First-principles data

[r²SCAN] monoclinic Li2ZrO3: elastic constant (C11) = 149 GPa, elastic constant (C12) = 61.5 GPa, elastic constant (C13) = 51.1 GPa, elastic constant (C22) = 261 GPa, elastic constant (C23) = 87.5 GPa, elastic constant (C33) = 318 GPa
[r²SCAN] Rb2K2IrO4 in C2/m: elastic constant (C11) = 53.5 GPa, elastic constant (C12) = 21.8 GPa, elastic constant (C13) = 20.1 GPa, elastic constant (C22) = 88.0 GPa, elastic constant (C23) = 11.9 GPa, elastic constant (C33) = 55.7 GPa
[r²SCAN+U] Ag(VO)2(PO4)2 in P2_1/c: elastic constant (C44) = 51.7 GPa, elastic constant (C55) = 30.5 GPa, elastic constant (C66) = 32.8 GPa, elastic constant (C15) = -3.5 GPa, elastic constant (C25) = 8.4 GPa, elastic constant (C35) = -12.6 GPa
[r²SCAN] RbLiMgS2 in I-4m2: elastic constant (C11) = 71.3 GPa, elastic constant (C12) = 8.9 GPa, elastic constant (C13) = 13.5 GPa, elastic constant (C33) = 44.8 GPa, elastic constant (C44) = 9.2 GPa, elastic constant (C66) = 24.2 GPa